Ga5AlN4P2 in P3m1, neutral point defect V_Ga (site 1 of 5), supercell of 36 atoms by DFT (PBE) => mean outward shift of the defect site's first shell of neighbours -0.181 Å, largest shift of a host atom 0.534 Å
HfSnSe4 in P2/m, point defect As_Se (next to 2 Hf and 1 Sn), on 1 of 16 sublattice sites by PBE+D3(BJ) => lattice constant a 5.864 Å, lattice constant b 3.788 Å, lattice constant c 6.831 Å, mean distance from the doped site to its 3 nearest neighbours 2.672 Å, change in volume per atom 0.537 %
titanium monocarbide in P6_3/mmc by DFT (PBEsol) => lattice constant a 3.583 Å, lattice constant c 4.251 Å, density 4.207 g/cm³, mean distance to the nearest neighbour 2.069 Å, shortest distance between two atoms 2.069 Å; vs observed: a = 3.06 Å (hexagonal martensite, deformation-induced martensite); TiC (Fm-3m): density = 4.94 g/cm³ (theoretical density)
PdTe2, (10-10) film, about 11 Å thick by DFT (PBEsol) (remark: doubtful) => density of states within about 0.2 eV of the Fermi level 0.327 states/eV per atom